First-principles data

V_O in a-In-Si-O (In:Si = 14:1), 3-site average, 2 In + 1 Si around O, EF = E_CBM, chemical potential from ½O₂ by HSE06 (remark: a learned potential made the glass; not checked against measurements; some of its traps are shallow in r2SCAN, and may ionise in a larger cell) -> formation energy of the defect in the 0 charge state 4.67 eV
oxygen vacancy (V_O) in the vicinity of the Al₂O₃/Si(001) interface, 1.0 Å into the amorphous Al2O3 from interface 2, the lower (001) face of Si against Al2O3, at a site bonded to 2 Al + 1 Si, Fermi level at the VBM of Si, against O2 molecules by HSE06 (remark: one site in one model; not checked against measurements) -> formation energy, charge state +1 5.26 eV
a Si vacancy near the interface of SiO2 on 4H-SiC(1-100), 3.8 Å into the 4H-SiC from interface 2, at a site bonded to 4 C, Fermi level at the VBM of 4H-SiC, against Si by HSE06 (remark: one site in one model; not checked against measurements) -> formation energy, charge state -1 9.55 eV, formation energy, charge state -2 11.97 eV, formation energy, charge state -3 14.84 eV, formation energy, charge state -4 18.17 eV
Pt(111) with adsorbed CH₃N by RPBE//rev-vdW-DF2 (remark: the same calculation in rev-vdW-DF2 missed its lab check) -> ΔEf (vs. CH₄(g), NH₃(g), H₂(g)) 1.67 eV
cyclo[CH2CH2CH2CH2CH2CH2CH2CH] adsorbed on Ir(100) by RPBE//rev-vdW-DF2 (remark: the same calculation in rev-vdW-DF2 missed its lab check) -> E_f (vs. CH₄(g), H₂(g)) 7.48 eV
Al(CH₃)₂ on dmap-precovered (2.2 nm⁻²) Al-terminated θ-CuAl₂(001), 1.83 nm² cell, dmap: 1-dimethylamino-2-propoxide by rev-vdW-DF2 (remark: this method missed its lab check on clean surfaces; the surface itself rearranges) -> formation energy referenced to solid Al and gas-phase CH₄ and H₂ 0.87 eV
SiH₂I adsorbed on Si-terminated PtSi(011) (axes b < a < c) precovered with 15.8 Si per nm², surface cell area 1.58 nm² by optB88-vdW//rev-vdW-DF2 (remark: the same calculation in rev-vdW-DF2 missed its lab check on clean surfaces; the surface itself rearranges; the layer rearranges into a lower form than its reference; the search may have missed a lower arrangement of the layer) -> ΔEf (vs. SiH₄(g), HI(g), H₂(g)) -1.87 eV, shift in adsorption energy vs. the clean surface (positive if weaker) -0.06 eV
NH₂ adsorbed on Rh(211) precovered with 1.7 hfac per nm², 1.78 nm² cell, hfac: hexafluoroacetylacetonate by RPBE//rev-vdW-DF2 (remark: the same calculation in rev-vdW-DF2 missed its lab check on clean surfaces; the layer has a lower arrangement that the search missed; the search may have missed a lower arrangement of the layer) -> E_f (vs. NH₃(g), H₂(g)) -0.59 eV
amorphous indium gallium oxide (In:Ga = 1:2 in atomic ratio) with interstitial oxygen, site hosting a peroxo group at defect charge 0, each O bound to two Ga (1.91, 1.94 Å for one and 1.99, 2.03 Å for the other), Fermi level at the bottom of the conduction band, with respect to 1/2 O₂ by HISS (remark: a learned potential made the glass; not checked against measurements, and a related check on crystals missed; one site in one model; includes a lasting rearrangement of the glass) -> formation energy of the defect in the -2 charge state -2.09 eV
cyclo[CH(SiCl)CHCHCHCH] adsorbed on Si-terminated Mo5Si3(110) by rev-vdW-DF2 (remark: this method missed its lab check) -> formation energy ΔEf with respect to gaseous HCl, SiH₄, CH₄ and H₂ 3.36 eV
SiH₂CH₃ adsorbed on Si-terminated TaSi₂(10-12) precovered with 9.2 Cl per nm², surface cell area 1.53 nm² by RPBE//rev-vdW-DF2 (remark: the same calculation in rev-vdW-DF2 missed its lab check on clean surfaces; the surface itself rearranges; the layer rearranges into a higher form than its reference, and a lower one may exist; an adsorbed state may be short-lived; the layer has a lower arrangement that the search missed; may include a further rebuilding of the surface; the layer is metastable) -> ΔEf (vs. CH₄(g), SiH₄(g), H₂(g)) 1.80 eV, shift in adsorption energy vs. the clean surface (positive if weaker) 1.84 eV
Al(CH₂CHCH₂) adsorbate on NiAl(100), Al-terminated by r²SCAN+rVV10//rev-vdW-DF2 (remark: the same calculation in rev-vdW-DF2 missed its lab check; some starts fell apart, so it may be short-lived) -> formation energy referenced to solid Al and gas-phase CH₄ and H₂ 1.93 eV
CHOH adsorbed on (CH₃)₃CN-precovered Mo(110) with 2.9 (CH₃)₃CN per nm², surface cell area 1.75 nm² by RPBE//rev-vdW-DF2 (remark: the same calculation in rev-vdW-DF2 missed its lab check on clean surfaces) -> ΔEf (vs. CH₄(g), H₂O(g), H₂(g)) 2.20 eV
AlHF adsorbed on Al-terminated D023-ZrAl3(110) by optB88-vdW//rev-vdW-DF2 (remark: the same calculation in rev-vdW-DF2 missed its lab check) -> formation energy relative to Al(s) and HF(g) -2.25 eV
F_i in amorphous InGaZnO₄, site where it relaxes to a fluoride ion in the -1 charge state, F coordinated to two Zn (2.01, 2.10 Å) and one In (2.27 Å), Fermi level at the CBM, referenced to ½F₂ by HISS (remark: a learned potential made the glass; not checked against measurements; one site in one model; includes a lasting rearrangement of the glass) -> formation energy of the defect in the -1 charge state -3.75 eV
interstitial hydrogen near the 4H-SiC(0001)/Al₂O₃ interface, 0.2 Å into the amorphous Al2O3 from interface 2, the C face, (000-1), of 4H-SiC against Al2O3, bonded to 1 C at charge +1, bonded to 1 C at charge -1, Fermi level at the VBM of 4H-SiC, against H2 molecules by HISS (remark: one site in one model; includes a wider rearrangement of the stack; not converged with the cell's size; not checked against measurements) -> formation energy, charge state +1 -2.14 eV, formation energy, charge state -1 -0.25 eV